DFT results

Calculations on interstitial Fe in wurtzite GaN [P63mc] (charge +1, spin 3/2, about C3v symmetry, nucleus: Ga with 4 N at 1.92 to 2.01 Å and 1 Fe at 2.53 Å, 2.53 Å from the atom with the most spin, mean of 3 alike) with HSE06 (remark: the isotropic part lacks core polarization) yield a smallest-magnitude principal value of the ⁶⁹Ga hyperfine tensor of -1.99 MHz, a middle principal value of A(⁶⁹Ga) by magnitude of -2.65 MHz and a ⁶⁹Ga principal hyperfine coupling constant (largest in magnitude) of -4.18 MHz. Calculations on a Ga-site vacancy (VGa) in beta-Ga2O3 [C2/m, no. 12] (charge -2, spin 1/2, on the Ga site with 4 O at a mean 1.84 Å, about Cs symmetry, nucleus: Ga with 6 O at 1.92 to 2.05 Å, part of the defect, 3.64 Å from the atom with the most spin) with HSE06 (remark: the state is in doubt; the isotropic part lacks core polarization) yield a smallest-magnitude principal value of the ⁶⁹Ga hyperfine tensor of -0.53 MHz, a middle principal value of A(⁶⁹Ga) by magnitude of -1.72 MHz and a ⁶⁹Ga principal hyperfine coupling constant (largest in magnitude) of -1.77 MHz.